Calculated properties

- Ge13Si3 [Cm, monoclinic]: DFT-PBE volume 23.2 Å³ per atom
- Hf2ZrGeSi2N8 [C2, monoclinic], +2% uniaxial strain along [010]: vdW-DF-cx (remark: doubtful) hole mass (harmonic mean over directions) 2.162 m_e